- TaMo2GeSi5 (Cm): PBEsol ΔHf -0.49 eV per atom
- CdSn3O4 (P4mm), at 1 GPa: PBE0@PBE calculated band gap 1.42 eV